First-principles data

SrOs2O8 (C2/m, #12)
functional: r2SCAN+rVV10
states at the Fermi level: 0.47 per eV per atom